| Formula | Symmetry | System | Theory | Remark | Result |
|---|---|---|---|---|---|
| tetragonal Cu4PtRuMg2 | I4/mmm, No. 139 | - | r²SCAN | - | mass per unit volume 9.208 g/cc; average nearest-neighbor distance ⟨d_NN⟩ 2.670 Å; a-axis length 5.359 Å; unit-cell parameter c 7.523 Å; avg. NN distance at the Ru site (12 neighbors) 2.673 Å |
| tetragonal Zn3Co4Fe | P4/mmm, No. 123 | - | MACE-MPA-0 (machine-learned potential) | - | lowest zone-center optical phonon frequency (negative if imaginary) 100.6 cm-1 |
| tetragonal Sn2AuAg | P4/mmm, No. 123 | - | LDA | doubtful | Fermi velocity averaged over the Fermi surface 8.729 10⁵ m/s |
| tetragonal SnInCu2Au2 | I4mm, No. 107 | - | GGA-PBEsol | - | lowest zone-center optical phonon frequency (negative if imaginary) 48.37 cm-1 |
| trigonal ZrTi3C2As2 | P3m1, No. 156 | - | HSEsol+SOC | - | electronic density of states near the Fermi level (within about 0.2 eV) 0.531 states/eV per atom |
| cubic RuTaLiGe | F-43m, No. 216 | constrained to the LiTaRuSn lattice | PBEsol+DMFT | - | largest lasting magnetic moment of any d shell in the paramagnetic regime 0.064 μB; largest instantaneous d-shell magnetic moment 1.489 μB |
| monoclinic AgNaO2 | C2/c, No. 15 | - | GGA-PBEsol | - | lowest zone-center optical phonon frequency (negative if imaginary) 109.7 cm-1; ⟨ε_∞⟩ 4.754; directionally averaged long-wavelength refractive index 2.180 |
| tetragonal SnSi7 | I-42m, No. 121 | under 2 GPa pressure | r²SCAN | - | cell volume per atom 21.2 Å³/atom |
| CdSnSeTe | R3m | - | PET-OMAD-S (machine-learned potential) | - | formation energy -0.26 eV atom⁻¹ |
| tetragonal Cd8SeTe7 | P-42m, No. 111 | - | GGA-PBEsol | doubtful | ⟨ε_∞⟩ 9.041; average lattice thermal conductivity at 300 K 4.696 W/mK; κ_L perpendicular to c at 300 K 4.758 W/mK; κ_L along the c axis at 300 K 4.572 W/mK; lattice thermal conductivity (κ_xx + κ_yy + κ_zz)/3 at 300 K with one isotope per element 4.750 W/mK; directionally averaged long-wavelength refractive index 3.007 |
| tetragonal Ag4I3Br | I-42m, No. 121 | - | GGA-PBEsol | doubtful | ⟨ε_∞⟩ 5.422; directionally averaged long-wavelength refractive index 2.329 |
| monoclinic Ba2Sb2O5 | P21/c, No. 14 | - | LDA | doubtful | hole effective mass m_h* harmonically averaged over directions 1.421 m0 |